## hydroxylated (-111) surface of monoclinic HfO2 with 2.3 terminal and 2.3 bridging OH groups per nm², O atom (bonded to C) of intact adsorbed CO, coverage 0.76 per nm²
r2SCAN on r2SCAN+rVV10 geometries results
remark: less sure, as electrons probably drifted into a level that the hole pulls down
Bader charge of O (with the core hole, counting its charge): -0.65 e
adsorbate's gain of Bader electrons with the core hole (which overstates the charge transfer): 0.49

## indium gallium zinc oxide (space group P2/m), V_O-N_O complex, Ga and Zn ordered in rows, charge -1, on the O site with 2 Ga at 1.88 to 2.15 Å and 2 Zn at 1.97 Å and the O site with 2 Ga at 1.90 Å and 2 Zn at 1.99 to 2.34 Å
r2SCAN results
Bader charge of O (one atom 3.5 Å from the defect's centre): -1.31 e
Bader charge of Ga (one atom 3.6 Å from the defect's centre): 1.92 e
Bader charge of O (one atom 4.0 Å from the defect's centre): -1.30 e
Bader charge of O (mean over 3 atoms 4.1 Å from the defect's centre): -1.30 e